| crystal | space group | functional | calculated bandgap energy [eV] |
|---|---|---|---|
| Tl$_2$SnTe$_3$ | Pnma | hybrid DFT (HSE06) | 0.79 |